Crystal	Space group	Functional	Bulk modulus [GPa]
Cu8Mg16In7TaSe32	P1	r2SCAN+rVV10	55
La2SbTe3	P-4m2, no. 115	r2SCAN+rVV10	60
LaGeSb	Cmcm, no. 63	DFT-r2SCAN	67
α-molybdenum pentachloride	-	r2SCAN+U+rVV10	14
Sr6UO8	Fm-3m	DFT-r2SCAN	87
LaCr2B6	Immm	DFT-r2SCAN	195
Ag8Hg16In7NbSe32	P1, no. 1	r2SCAN+rVV10	43
NbVMo2B4	Amm2, no. 38	DFT-r2SCAN	300
Nb2Fe3Ir	P63/mmc, no. 194	DFT-r2SCAN	197
YIn3N4	Cm	r2SCAN+rVV10	134
PdSe2O5	C2/c	r2SCAN+rVV10	29
Sr6SnO8	Fm-3m, no. 225	DFT-r2SCAN	92
KBiTe2	R-3m, no. 166	r2SCAN+rVV10	30
Ba8AgGa2	C2/m	r2SCAN+rVV10	15
MnFe2Co	I4/mmm	DFT-r2SCAN	151
Nd5AlTe4	I4/m, no. 87	r2SCAN+rVV10	60
Ti7Te	Fm-3m, no. 225	DFT-r2SCAN	114
ordered Mg0.75Zn0.25Te	P-43m, no. 215	r2SCAN+rVV10	41
GaSe2	P-1	DFT-r2SCAN	16
HoAl2Si2	P-3m1, no. 164	DFT-r2SCAN	85
K2Ag2GeSe4	Fddd, no. 70	r2SCAN+rVV10	27
SrMgO2	Pnma, no. 62	DFT-r2SCAN	66
M'-type lutetium tantalate	-	DFT-r2SCAN	134
RhAs2	P21/c	r2SCAN+rVV10	152